Simulation summary

PBEsol run on AlBiLaO6Sc (space group P42/m, #84) finished: heat of formation = -2.90 eV per atom
PBEsol run on AlBrLiP (space group R3m, #160) finished: heat of formation = -0.24 eV per atom
PBE run on Ag3Bi2Cs3 (space group P-6m2, #187) finished: heat of formation = 0.15 eV per atom
LDA run on Fe2Ni2Ru (space group R-3m, #166) (remark: doubtful: it includes the strain energy of another functional's geometry) finished: heat of formation = 0.12 eV per atom
PBEsol run on La2NiCdSb4 (space group P-4m2) finished: heat of formation = -0.71 eV per atom
PBEsol run on GaN2Sc (space group P3m1, #156) (remark: doubtful: it includes the strain energy of another functional's geometry) finished: heat of formation = -1.08 eV per atom
SevenNet-0 (machine-learned potential) run on In2GaP2As (space group P3m1) finished: heat of formation = -0.25 eV per atom
revPBE run on BiO3Sc (space group P3m1, #156) (remark: doubtful: it includes the strain energy of another functional's geometry) finished: heat of formation = -2.00 eV per atom
PBE run on Al5InP6 (space group Cm, #8) finished: heat of formation = -0.56 eV per atom
LDA run on NbSSe3W (space group P3m1, #156) (remark: doubtful: it includes the strain energy of another functional's geometry) finished: heat of formation = -0.83 eV per atom
r2SCAN run on Ga5AlAs5Bi (space group P3m1) (remark: doubtful: it includes the strain energy of another functional's geometry) finished: heat of formation = -0.36 eV per atom
SevenNet-l3i5+D3(BJ) (machine-learned potential) run on C3GeO8 (space group C2, #5) finished: heat of formation = -1.04 eV per atom
PBE run on MnHfF6 (space group Fm-3m) finished: heat of formation = -3.31 eV per atom
r2SCAN run on Al2AsIn2Sb3 (space group Pmm2, #25) finished: heat of formation = -0.29 eV per atom
PBE run on Pb2HfSnS6 (space group Pmm2) finished: heat of formation = -0.66 eV per atom
PBEsol run on CuZnPCl, sheet (remark: doubtful: it includes the strain energy of another functional's geometry) finished: heat of formation = -0.09 eV per atom
r2SCAN run on AgLaZn (space group P-6m2, #187) (remark: doubtful: it includes the strain energy of another functional's geometry) finished: heat of formation = -0.36 eV per atom
MACE-MPA-0 (machine-learned potential) run on CrN2Zr (space group P-3m1, #164) (remark: not the ground state) finished: heat of formation = -0.78 eV per atom
optB88-vdW run on C8Si7Sn (space group Cm, #8) (remark: doubtful: it includes the strain energy of another functional's geometry) finished: heat of formation = -0.06 eV per atom
PET-MAD-S 1.6 (machine-learned potential) run on HfTi2TaSi8 (space group Pm) finished: heat of formation = -0.50 eV per atom
PET-MAD-S 1.6 (machine-learned potential) run on CGe7 (space group Amm2, #38) finished: heat of formation = 0.40 eV per atom
RPBE run on Ta2F (space group Fmmm) (remark: doubtful: it includes the strain energy of another functional's geometry) finished: heat of formation = -0.71 eV per atom
LDA run on A15 V3Pb (space group Pm-3n) (remark: doubtful: it includes the strain energy of another functional's geometry) finished: heat of formation = 0.25 eV per atom
PET-OMat-S (machine-learned potential) run on Ge2Ni2Pt4Si (space group Amm2, #38) finished: heat of formation = -0.45 eV per atom
PBE run on AgCuSi4Zr2 (space group P-4m2, #115) (remark: doubtful: it includes the strain energy of another functional's geometry) finished: heat of formation = -0.43 eV per atom
LDA run on TeMoO6 (space group P4/mbm) finished: heat of formation = -1.62 eV per atom
PBE run on Ba3Fe3Al2 (space group P63/mmc) finished: heat of formation = 0.16 eV per atom
LDA run on AgScSe2 (space group P4/mmm, #123) finished: heat of formation = -1.00 eV per atom
LDA run on NbPtSi2 (space group P4/mmm, #123) finished: heat of formation = -0.55 eV per atom
PBEsol run on Al5Co2Ru3 (space group Cmmm, #65) finished: heat of formation = -0.62 eV per atom
SevenNet-l3i5+D3(BJ) (machine-learned potential) run on paraelectric LiNbO3 (space group R-3c) finished: heat of formation = -2.48 eV per atom [measured: LiNbO3 (R3c): formation enthalpy = -1338 kJ/mol]
MACE-MPA-0 (machine-learned potential) run on GeHgLi4O4 (space group C2/m, #12) finished: heat of formation = -1.42 eV per atom